Crystal & Symmetry & System & Method & Remark & Average v_F [10⁵ m/s] \\
\hline
Ca3Mg & #187 & - & r2SCAN meta-GGA & doubtful & 3.327 \\
InGa2Zn & #123 & - & DFT (PBEsol) & doubtful & 12.28 \\
In2NAs & P3m1 & +3% biaxial strain in the (10-10) plane & TM & doubtful & 3.701 \\
IrCu3 & #25 & - & optB88-vdW & doubtful & 3.851 \\